First-principles data

Calculations on Au6Ga (R-3) with DFT-PBEsol yield a N(E) within ~0.2 eV of EF of 0.295 states/eV per atom.

With DFT-PBEsol, we obtain for MgZrAu intermetallic (P-62m) a N(E) within ~0.2 eV of EF of 0.771 states/eV per atom, a Hill shear modulus of 32.64 GPa, a Young's modulus (Voigt–Reuss–Hill average) of 89.20 GPa, an elastic stiffness constant C11 of 164.7 GPa, an elastic stiffness constant C12 of 67.90 GPa and an elastic stiffness constant C13 of 107.3 GPa.

Calculations on titanium palladium telluride (TiPdTe4) (Cm) with DFT-HSE06 yield a N(E) within ~0.2 eV of EF of 0.237 states/eV per atom.

Calculations on Ag3Sb2 (Ibam) with DFT-PBEsol yield a N(E) within ~0.2 eV of EF of 0.424 states/eV per atom.

With DFT-r2SCAN, we obtain for yttrium manganese platinum silicide (Y2MnPt3Si4) (P-4m2) a N(E) within ~0.2 eV of EF of 0.427 states/eV per atom, a Hill shear modulus of 69.81 GPa, a Young's modulus (Voigt–Reuss–Hill average) of 183.8 GPa, an elastic stiffness constant C11 of 263.0 GPa, an elastic stiffness constant C12 of 101.6 GPa and an elastic stiffness constant C13 of 131.8 GPa.

With r²SCAN+SOC, we obtain for Hf3Nb3Pt2 intermetallic (Pmm2) (on the lattice of Ta3Nb3Pt2) a N(E) within ~0.2 eV of EF of 0.555 states/eV per atom.

With SOGGA, we obtain for strontium vanadium boride (SrVB4) (P6/mmm) a N(E) within ~0.2 eV of EF of 0.371 states/eV per atom.

Calculations on MoCoPt2 (P4/mmm) with DFT-r2SCAN yield a N(E) within ~0.2 eV of EF of 0.885 states/eV per atom, an average vF of 3.376 10⁵ m/s, a spin polarization around the Fermi energy of 25.11 % and a maximum atom-resolved spin moment of 1.710 Bohr magnetons.

Calculations on CaNi4In2Sn intermetallic (R-3m) with DFT-PBEsol yield a N(E) within ~0.2 eV of EF of 0.529 states/eV per atom.

Calculations on titanium tungsten nickel silicide (TiW2NiSi4) (Pm) with DFT-r2SCAN yield a N(E) within ~0.2 eV of EF of 0.611 states/eV per atom.

With DFT-PBEsol, we obtain for In2Pb intermetallic (Fm-3m) (remark: doubtful) a N(E) within ~0.2 eV of EF of 0.269 states/eV per atom.

Calculations on Zr8MnNi intermetallic (C2/m) (-0.75% uniaxial strain along [010]) with DFT-r2SCAN yield a N(E) within ~0.2 eV of EF of 1.087 states/eV per atom, an energy difference ΔE with respect to the unstrained lattice of 0.440 meV atom⁻¹ and a longitudinal stress in uniaxial tension (+) or compression (−) of -1.115 GPa.

Calculations on Ti3Co4Ag (P3m1) with DFT (LDA) yield a N(E) within ~0.2 eV of EF of 1.314 states/eV per atom, a spin polarization around the Fermi energy of -39.50 % and a maximum atom-resolved spin moment of 1.623 Bohr magnetons.

Calculations on platinum copper phosphide (Pt5CuP) (P4/mmm) with LDA (VWN) yield a N(E) within ~0.2 eV of EF of 0.790 states/eV per atom.

With rev-vdW-DF2, we obtain for ordered Hf0.5Ti0.5SSe (P-3m1) (+0.5% biaxial strain in the (0001) plane) a N(E) within ~0.2 eV of EF of 0.267 states/eV per atom, an energy difference ΔE with respect to the unstrained lattice of 0.329 meV atom⁻¹ and a ⟨σ∥⟩ (tension positive) of 0.661 GPa.

Calculations on WSiC2 (R3m) with WC yield a N(E) within ~0.2 eV of EF of 0.402 states/eV per atom and an average vF of 3.439 10⁵ m/s.

With DFT-r2SCAN, we obtain for yttrium hafnium nitride (Y2Hf3N4) (P-3m1) a N(E) within ~0.2 eV of EF of 0.265 states/eV per atom.

With DFT-PBEsol, we obtain for Pd6CuAl2 (Fmmm) a N(E) within ~0.2 eV of EF of 0.343 states/eV per atom, a Hill shear modulus of 63.33 GPa, a Young's modulus (Voigt–Reuss–Hill average) of 170.4 GPa, a polycrystalline Poisson's ratio ν (Hill average) of 0.345, an aggregate compressional wave velocity VP of 5.164 km/s and an isotropic aggregate VS of 2.510 km/s.

With DFT-PBEsol, we obtain for ordered Mg0.5Cd0.5Te (P4/mmm) a N(E) within ~0.2 eV of EF of 0.332 states/eV per atom, an average vF of 4.144 10⁵ m/s, a Hill shear modulus of 25.17 GPa, a Young's modulus (Voigt–Reuss–Hill average) of 65.31 GPa, an elastic stiffness constant C11 of 84.61 GPa and an elastic stiffness constant C12 of 44.46 GPa.

Calculations on SrIn intermetallic (Pm-3m) with DFT-r2SCAN yield a N(E) within ~0.2 eV of EF of 0.537 states/eV per atom, an average vF of 8.238 10⁵ m/s, a Hill shear modulus of 19.50 GPa, a Young's modulus (Voigt–Reuss–Hill average) of 48.21 GPa, an energy per atom referenced to the R-3m structure of -90.71 meV atom⁻¹ and a polycrystalline Poisson's ratio ν (Hill average) of 0.236.

With DFT-r2SCAN, we obtain for titanium niobium germanide (Ti3Nb3Ge4) (Amm2) (-2% biaxial strain in the (001) plane) a N(E) within ~0.2 eV of EF of 0.348 states/eV per atom, an energy difference ΔE with respect to the unstrained lattice of 13.01 meV atom⁻¹ and a ⟨σ∥⟩ (tension positive) of -6.484 GPa.

With DFT-HSE06, we obtain for NbPt3 intermetallic (Pm-3m) (-0.75% uniaxial strain along [001]) a N(E) within ~0.2 eV of EF of 1.085 states/eV per atom and an average vF of 3.089 10⁵ m/s.

Calculations on Ti5Cd2 (C2/m) with DFT-r2SCAN yield a N(E) within ~0.2 eV of EF of 1.244 states/eV per atom.

Calculations on Ca5PdAu4 intermetallic (P4/mmm) with DFT (LDA) (remark: doubtful: the k-mesh, or the interpolation on it, may be too coarse) yield a N(E) within ~0.2 eV of EF of 0.511 states/eV per atom.